DFT results

monoclinic Co8Si3Ge (Pm, no. 6) (+1% biaxial strain in the (001) plane) was studied in MACE-MPA-0 (machine-learned potential), where its energy relative to the unstrained cell equals 2.247 meV/atom and its mean in-plane stress, positive in tension equals 3.230 GPa.
monoclinic LiScAs2O7 (C2, no. 5) (+2.4% uniaxial strain along [100], other dimensions held) was studied in PET-OMAD-S (machine-learned potential), where its energy relative to the unstrained cell equals 2.866 meV/atom and its uniaxial stress, positive in tension equals 2.981 GPa.
trigonal CoPtCu (P3m1, no. 156) (+1.6% biaxial strain in the (0001) plane) was studied in MACE-MPA-0 (machine-learned potential), where its energy relative to the unstrained cell equals 7.417 meV/atom and its mean in-plane stress, positive in tension equals 5.405 GPa.
Mg5Hg3S4Se4 (R3m) (-3% biaxial strain in the (0001) plane) was studied in GGA-PBE, where its energy relative to the unstrained cell equals 12.99 meV/atom and its mean in-plane stress, positive in tension equals -2.612 GPa.
Within r²SCAN, WGeSi (Cmcm) (+2% biaxial strain in the (010) plane, other dimensions held) is found to have an energy relative to the unstrained cell of 17.12 meV/atom and a mean in-plane stress, positive in tension of 9.389 GPa.
trigonal SnPtS4 (P3m1, no. 156) (-2.4% uniaxial strain along [11-20]) was studied in PET-OMat-S+D3(BJ) (machine-learned potential), where its energy relative to the unstrained cell equals 5.188 meV/atom and its uniaxial stress, positive in tension equals -3.387 GPa.
Within GGA-PBE, alpha-GaPO4 (+1.2% biaxial strain in the (0001) plane) is found to have an energy relative to the unstrained cell of 0.475 meV/atom and a mean in-plane stress, positive in tension of 0.790 GPa.
Within SevenNet-0 (machine-learned potential), trigonal Zn3SeTe2 (P3m1, no. 156) (+2% biaxial strain in the (0001) plane) is found to have an energy relative to the unstrained cell of 5.459 meV/atom and a mean in-plane stress, positive in tension of 1.540 GPa.
orthorhombic W4Ag (Fmmm, no. 69) (+2.4% biaxial strain in the (001) plane) was studied in MACE-MPA-0 (machine-learned potential), where its energy relative to the unstrained cell equals 22.92 meV/atom and its mean in-plane stress, positive in tension equals 8.965 GPa.
orthorhombic PbZrO3 (Cmcm, no. 63) (+2.4% uniaxial strain along [100], other dimensions held) was studied in r²SCAN, where its energy relative to the unstrained cell equals 6.261 meV/atom and its uniaxial stress, positive in tension equals 6.005 GPa.
cubic CoSbS (P2_13, no. 198) (-1.5% uniaxial strain along [001]) was studied in PET-OMAD-S (machine-learned potential), where its energy relative to the unstrained cell equals 2.823 meV/atom and its uniaxial stress, positive in tension equals -3.807 GPa.
Zn2SnGeO6 (R3) (+1.5% uniaxial strain along [0001]) was studied in MACE-MPA-0+D3(BJ) (machine-learned potential), where its energy relative to the unstrained cell equals 1.576 meV/atom and its uniaxial stress, positive in tension equals 3.197 GPa.
Within PET-MAD-S 1.6 (machine-learned potential), tetragonal Cs2SnBrI5 (I4mm, no. 107) (+1.2% biaxial strain in the (001) plane) is found to have an energy relative to the unstrained cell of 0.456 meV/atom and a mean in-plane stress, positive in tension of 0.135 GPa.
Within CHGNet 0.3.0 (machine-learned potential), rhombohedral Fe3Au3O8 (R32, no. 155) (-3% biaxial strain in the (0001) plane, other dimensions held) is found to have an energy relative to the unstrained cell of 20.32 meV/atom and a mean in-plane stress, positive in tension of -9.331 GPa.
trigonal InGaN2 (P3m1, no. 156) (+0.5% uniaxial strain along [0001]) was studied in PET-OMAD-S (machine-learned potential), where its energy relative to the unstrained cell equals 0.265 meV/atom and its uniaxial stress, positive in tension equals 1.278 GPa.
Within MACE-MPA-0 (machine-learned potential), monoclinic HfTaC2 (Cm, no. 8) (-3% biaxial strain in the (001) plane, other dimensions held) is found to have an energy relative to the unstrained cell of 58.36 meV/atom and a mean in-plane stress, positive in tension of -28.33 GPa.
orthorhombic LaTaN2O (Fmmm, no. 69) (-2% uniaxial strain along [010]) was studied in GGA-PBEsol, where its energy relative to the unstrained cell equals 5.482 meV/atom and its uniaxial stress, positive in tension equals -6.707 GPa.
tetragonal CaSn3Se2S2 (P4/mmm, no. 123) (-1% biaxial strain in the (001) plane) was studied in PET-OMAD-S (machine-learned potential), where its energy relative to the unstrained cell equals 2.255 meV/atom and its mean in-plane stress, positive in tension equals -1.509 GPa.
Within PET-OMat-S (machine-learned potential), orthorhombic KLaPt2Sb2 (Pmm2, no. 25) (-1.5% biaxial strain in the (001) plane, other dimensions held) is found to have an energy relative to the unstrained cell of 4.654 meV/atom and a mean in-plane stress, positive in tension of -1.908 GPa.
In3GaTe2Se2 (P3m1) (-2.4% biaxial strain in the (0001) plane) was studied in r²SCAN+rVV10, where its energy relative to the unstrained cell equals 9.269 meV/atom and its mean in-plane stress, positive in tension equals -2.069 GPa.
Within MACE-MPA-0 (machine-learned potential), cubic Ba3SrO4 (Pm-3m, no. 221) (+4.5% uniaxial strain along [001], other dimensions held) is found to have an energy relative to the unstrained cell of 13.26 meV/atom and a uniaxial stress, positive in tension of 4.074 GPa.
rocksalt SnTe (+2% biaxial strain in the (001) plane) was studied in GGA-PBEsol, where its energy relative to the unstrained cell equals 9.665 meV/atom and its mean in-plane stress, positive in tension equals 2.550 GPa.
rhombohedral Zn2GeHfO6 (R3, no. 146) (+1.6% biaxial strain in the (0001) plane, other dimensions held) was studied in PET-OMat-S+D3(BJ) (machine-learned potential), where its energy relative to the unstrained cell equals 7.601 meV/atom and its mean in-plane stress, positive in tension equals 6.767 GPa.
Within GFN1-xTB (tight binding), zinc-blende GaP (F-43m) (+1.5% shear strain between [110] and [001]) is found to have an energy relative to the unstrained cell of 0.758 meV/atom and a shear stress of 0.734 GPa.